SevenNet-0 (machine-learned potential) predicts that a (11-20) slab of Ti2In2N (R-3m) (7.8 Å film) has a surface energy per unit area of 1.1 J/m2.

HSE06 predicts that the Se_Si defect in silica (P6_322) (1 in 12) has a calculated largest gap near EF of 4.850 eV and a calculated ε(lowest unoccupied) − ε(highest occupied) of 4.850 eV. Measurements on undoped SiO2 (amorphous, fused silica) find a band gap of 8.9 eV.